## 2H-WTe$_2$, 2D sheet, 3 layers thick
DFT (LDA) results
ionization potential: 4.89 eV

## Ge1 Mg2 in P$\bar{6}$2m
DFT-HSE06 results
density of states within about 0.2 eV of the Fermi level: 0.158 states/eV per atom

## Co1 Ni2 Pt2 in R3m, neutral vacancy on the Pt sublattice (VPt) (next to 3 Ni and 9 Pt), 35-atom host supercell
DFT-r2SCAN results
mean outward shift of the defect site's first shell of neighbours: -0.054 Å
largest shift of a host atom: 0.076 Å

## Cl5 Cs2 Ir1 O1(001) in Cmcm, 4.3 Å slab
HISS results
net moment: 0.22 μB per atom

## Mg3 Pt2 Rh1 in P$\bar{3}$m1, Ca at the Mg position (CaMg) (next to 4 Pt and 4 Rh), substitution level 1/24
DFT-HSE06 results
density of states within about 0.4 eV of the Fermi level: 0.178 states/eV per atom

## Ir1 Ta1 in I4$_1$/amd
DFT-r2SCAN results
lattice constant a: 3.898 Å
lattice constant c: 8.380 Å

## W4Ag in I4/m, Cd substituting for Ag, 1 in 5
r²SCAN+rVV10 results
substitution energy: -0.34 eV

## scheelite-type LiScF$_4$(001), 7.5 Å slab
DFT (LDA) results
ionization potential: 9.33 eV

## B2 RuAl in Pm$\bar{3}$m, Be at the Al position (BeAl), 12.5% Be substitution
PBEsol+DMFT results
largest lasting moment of a d shell in the paramagnet: 0.151 μB
largest instantaneous moment of a d shell: 1.417 μB

## K3 Sb2(110) in C2/c, 6.4 Å slab
sX-LDA results
computed smallest direct gap: 0.264 eV

## Ca1 Mn1 Se3 Sr1 in Cmcm, P at the Se position (PSe) (6-fold site), substitution level 1/18
r²SCAN+rVV10 results
remark: not the ground state; doubtful: it includes the strain energy of another functional's geometry
substitution energy: 2.05 eV

## ordered SnSe$_{0.25}$Te$_{0.75}$ in Cmmm, neutral vacancy on the Se sublattice (VSe), 32-atom cell, μ$_i$ = μ$_i$(pure element)
DFT-r2SCAN results
defect formation energy: 2.46 eV

## Fe1 Sc4 Te1(001) in C2/c, 10.1 Å slab
optB88-vdW results
work function: 2.76 eV

## ordered Sr$_{1.5}$Ca$_{0.5}$AuO$_2$Cl in Pm
SevenNet-l3i5 (machine-learned potential) results
energy of mixing from Ca2AuO2Cl and Sr2AuO2Cl in the R-3m structure: 6.967 meV/atom

## Nb8Au in I4/mmm, (101) surface, 9.5 Å film
r²SCAN+SOC results
work function: 3.61 eV

## Al1 Mg2 Pt3(010) in Cmmm, 6.2 Å slab
SevenNet-0 (machine-learned potential) results
surface energy: 1.40 J/m²

## Ca1 H4 K1 Rb1 in I4mm
PET-OMAD-S (machine-learned potential) results
shear modulus (Hill average): 15.09 GPa
Young's modulus (Hill average): 35.88 GPa
elastic constant C11: 44.86 GPa
elastic constant C12: 5.04 GPa
elastic constant C13: 8.47 GPa
elastic constant C33: 39.15 GPa

## ordered Mg$_{0.2}$Cd$_{0.8}$Te in R3m, As at the Te position (AsTe) (site 5 of 5), substitution level 1/20
DFT-HSE06 results
substitution energy: 2.06 eV

## Ta4Nb5 in P-3m1, (10-10) surface, 12.0 Å film
DFT-r2SCAN results
surface energy: 2.64 J/m²

## Al1 Fe1 Hf1 Pt1 in F$\bar{4}$3m, Zn at the Al position (ZnAl), substitution level 1/8
DFT-r2SCAN results
lattice constant a: 6.234 Å
mean distance from the doped site to its 8 nearest neighbours: 2.727 Å
change in volume per atom: -0.181 %

## ordered HfSe$_{1.25}$S$_{0.75}$ in Pm
r²SCAN+D3(BJ) results
hole mass (harmonic mean over directions): 0.306 m_e
shear modulus (Hill average): 21.28 GPa
Young's modulus (Hill average): 53.09 GPa
energy of mixing from HfS2 and HfSe2 in the R-3m structure: 3.173 meV/atom
Poisson's ratio (Hill average): 0.248

## Al1 O4 W1(100) in Cmmm, 12.7 Å slab
DFT-PBEsol results
density of states within about 0.2 eV of the Fermi level: 0.138 states/eV per atom

## Ba1 F6 V2 in P$\bar{3}$1m, neutral vacancy on the vanadium sublattice (v$_{\mathrm{V}}$), 27-atom cell, μ$_i$ = μ$_i$(pure element)
DFT-r2SCAN results
remark: not the ground state
defect formation energy: 0.90 eV

## Co2 Ni1 Ta1, (100)-oriented film, thickness t ≈ 9 Å
DFT-HSE06 results
remark: doubtful
work function: 4.19 eV

## As1 Mn1 Pd1 Pt4 in P4/mmm, neutral native Pd interstitial (Pd$_{\mathrm{i}}$), 28-atom cell, μ$_i$ = μ$_i$(pure element)
PET-OMat-S (machine-learned potential) results
defect formation energy: 1.35 eV

## WMoS3Te in R3m
DFT-HSE06 results
computed widest gap near the Fermi level: 0.814 eV
computed gap between filled and empty levels: 0.814 eV

## Al2 C3 Hf8 N3 in P$\bar{3}$m1
DFT-HSE06 results
density of states within about 0.4 eV of the Fermi level: 0.198 states/eV per atom

## ordered W$_{0.5}$Mo$_{0.5}$SeTe, neutral vacancy on the Te sublattice (VTe) in a sheet, 36-atom cell, μ$_i$ = μ$_i$(pure element)
DFT-HSE06 results
defect formation energy: 2.53 eV

## As1 Ir1 Te1(001) in P2$_1$3, 15.4 Å slab
DFT-HSE06 results
surface energy: 1.22 J/m²

## Ba1 F1 O2 in R3m, neutral vacancy on the F sublattice (VF), 32-atom host supercell
DFT-r2SCAN results
mean outward shift of the defect site's first shell of neighbours: -0.355 Å
largest shift of a host atom: 0.958 Å

## Ag4 Co4 Cu1 Ru3 in Cm
DFT-PBEsol results
density of states within about 0.4 eV of the Fermi level: 1.132 states/eV per atom
spin polarisation near the Fermi level: -32.08 %
largest spin moment on one atom: 1.876 μB

## Zr2Ti2VN5 in R-3m, neutral Ti vacancy, 40-atom cell
SG4 results
density of states within about 0.4 eV of the Fermi level: 0.406 states/eV per atom